Computed values

formula  method  remark  high-frequency dielectric constant  static dielectric constant
amorphous Hf₀.₅₇Ta₀.₃₇Zr₀.₀₆O₂.₁₉  r2SCAN+rVV10  a learned potential made the glass  4.35  20.9
amorphous hafnium aluminum zirconium oxynitride (Al/(Hf+Al+Zr) = 0.22, Zr/(Hf+Al+Zr) = 0.08, N/(N+O) = 0.3)  r2SCAN+rVV10  a learned potential made the glass  5.04  21.1
amorphous Sn₀.₅₉Al₀.₂₅Ga₀.₁₆O₁.₇₉  r2SCAN+rVV10  a learned potential made the glass  3.93  13.7
amorphous Ta65La35 oxide  r2SCAN+rVV10  a learned potential made the glass  4.12  20.2
amorphous GaInZnOx (Ga:In:Zn = 45:45:10)  r2SCAN+rVV10  a learned potential made the glass  4.14  15.5
amorphous Si56N44 at 2.608 g/cm³  r2SCAN+rVV10  a learned potential made the glass  6.83  10.9
amorphous Lu₀.₅Ta₀.₅O₂  r2SCAN+rVV10  a learned potential made the glass  4.09  18.7
amorphous hafnium aluminum oxynitride (Al/(Hf+Al) = 0.11, N/(N+O) = 0.43)  r2SCAN+rVV10  a learned potential made the glass  5.54  24.2
amorphous Sn52Ge28W20 oxide  r2SCAN+rVV10  a learned potential made the glass  3.76  12.5
amorphous Zn₀.₅₃Ga₀.₃₉Sn₀.₀₈O₁.₂₇  r2SCAN+rVV10  a learned potential made the glass  3.92  12.5
amorphous Zr69Y31 oxide  r2SCAN+rVV10  a learned potential made the glass  4.44  23.5
amorphous hafnium aluminum oxynitride (Al/(Hf+Al) = 0.33, N/(N+O) = 0.14)  r2SCAN+rVV10  a learned potential made the glass  4.33  16.7
amorphous Se₀.₅₃Ge₀.₃₃Te₀.₁₄  r2SCAN+rVV10  a learned potential made the glass  7.69  12.1
amorphous S₀.₃₆Sb₀.₃₅As₀.₂₉  r2SCAN+rVV10  a learned potential made the glass  12.9  23.8
amorphous Si53Y30Al17 oxide  r2SCAN+rVV10  a learned potential made the glass  2.79  8.23
amorphous Al40Hf30Si30 oxide  r2SCAN+rVV10  a learned potential made the glass  3.08  9.44